Task: estimate the r²SCAN+SOC result for In3Y (P63/mmc, hexagonal) (remark: doubtful).
Answer: density of states N(E) averaged over approximately EF ± 0.2 eV 0.402 states/eV per atom

Task: estimate the DFT-LDA result for RbKH2F4 (I422, tetragonal) (at 8 GPa) (remark: without LO-TO splitting).
Answer: top zone-centre optical mode 1852 1/cm

Q: What does SevenNet-0 (machine-learned potential) give for Co3IrSb4Te4 (R3)?
A: The ΔHf is -0.28 eV per atom.

Q: What does PET-MAD-S 1.6 (machine-learned potential) give for Zn2Hg2SnTe5 (R3m, rhombohedral)?
A: The cell volume per atom is 34.2 Å³/atom.

Q: What does DFT (PBEsol) give for Zn2GeSiSb4 (I-4) (remark: without LO-TO splitting)?
A: The top zone-centre optical mode is 329 1/cm.

Task: estimate the HSE06 hybrid DFT result for IrNaSe2 (R-3m, rhombohedral).
Answer: calculated energy gap 1.74 eV

Task: estimate the TM result for PdTiSi (Pnma, orthorhombic).
Answer: cell volume per atom 14.5 Å³/atom

Task: estimate the LDA (VWN)+SOC result for PdPt6Ti (P4/mmm, tetragonal) (-2% (001) biaxial strain).
Answer: calculated energy gap 0.00 eV

Q: What does HSE06 hybrid DFT give for AlIn5N3P3 (P3m1, trigonal) (shear strain of +1.8% between the [0001] and [1-100] directions)?
A: The density of states N(E) averaged over approximately EF ± 0.4 eV is 0.038 states/eV per atom, the strain-induced change in total energy is 0.674 meV/atom and the τ is 0.622 GPa.

Task: estimate the AM05+U+SOC result for MnCs2Cl4Br2 (I4/mmm, tetragonal).
Answer: hole effective mass mh* harmonically averaged over directions 1.813 m0, highest spin moment of any atom 3.514 Bohr magnetons and largest single-atom μ_orb (magnitude) 0.003 Bohr magnetons

Task: estimate the rigid-ion Morse (force field) result for TiAl2CaO6 (R-3, rhombohedral).
Answer: elastic stiffness constant C44 46.03 GPa, ν (Hill average) 0.292, longitudinal wave speed cL in a polycrystal 7.873 km/s, polycrystalline transverse sound velocity 4.264 km/s and Debye temperature derived from elastic moduli 626.5 K

Task: estimate the DFT (PBEsol) result for cristobalite-type PNO (I212121, orthorhombic) (+2% (010) biaxial strain, out-of-plane dimension fixed).
Answer: strain-induced change in total energy 4.798 meV/atom and mean in-plane stress (negative in compression) 3.379 GPa